DFT results

Formula; System; Theory; Remark; Result
a 4-layer stack of GaSe in AbbA BccB CbbC BaaB stacking; sites lettered from the bottom, anions in capitals; LDA; not checked against measurements; "mean electrostatic potential at layer 2's atoms minus layer 1's (from the bottom) -22.2 mV; mean electrostatic potential at layer 3's atoms minus layer 2's (from the bottom) 2.1 mV; mean electrostatic potential at layer 4's atoms minus layer 3's (from the bottom) -42.0 mV"
5-layer MoSe2 with AbA BcB CaC AbA CaC stacking; stacking sequence read from the bottom up, capital letters denote anions; HSE06 on r2SCAN+rVV10 geometries; not checked against measurements; "mean electrostatic potential at layer 2's atoms minus layer 1's (from the bottom) -38.5 mV; mean electrostatic potential at layer 3's atoms minus layer 2's (from the bottom) -47.8 mV; mean electrostatic potential at layer 4's atoms minus layer 3's (from the bottom) -46.5 mV; mean electrostatic potential at layer 5's atoms minus layer 4's (from the bottom) 36.9 mV"
a 5-layer stack of InSe in AbbA BccB CaaC BccB AbbA stacking; sites lettered from the bottom, anions in capitals; LDA; not checked against measurements; "mean electrostatic potential at layer 2's atoms minus layer 1's (from the bottom) 6.2 mV; mean electrostatic potential at layer 3's atoms minus layer 2's (from the bottom) -13.3 mV; mean electrostatic potential at layer 4's atoms minus layer 3's (from the bottom) 13.3 mV; mean electrostatic potential at layer 5's atoms minus layer 4's (from the bottom) -6.2 mV"
a 6-layer stack of WSe2 in AbA BcB AbA CaC BcB CaC stacking; sites lettered from the bottom, anions in capitals; rev-vdW-DF2 with spin-orbit coupling; not checked against measurements; "mean electrostatic potential at layer 2's atoms minus layer 1's (from the bottom) -40.4 mV; mean electrostatic potential at layer 3's atoms minus layer 2's (from the bottom) 51.0 mV; mean electrostatic potential at layer 4's atoms minus layer 3's (from the bottom) 52.9 mV; mean electrostatic potential at layer 5's atoms minus layer 4's (from the bottom) 51.4 mV; mean electrostatic potential at layer 6's atoms minus layer 5's (from the bottom) -59.9 mV"